Simulation summary

Formula & Case & Functional & Remark & Core-level F 1s binding-energy shift (relative to F bonded to C in gaseous C4F8, after adding the adsorbate-free surface's work function) [eV] \\
\hline
bare C54-TiSi2(001) & F atom (in C4F5; bonded to C; F-C 1.36 Å; one of 4 alike) of reacted octafluorocyclobutane (split into F (on Ti), C4F5 (on Ti) and 2 × F (on Si and Ti)), coverage 0.64 per nm² & PBEsol ΔSCF on r2SCAN+rVV10 geometries & not checked against measurements; the thin slab distorts; the surface is metastable, as it has a lower form; other products may be lower & -4.23 \\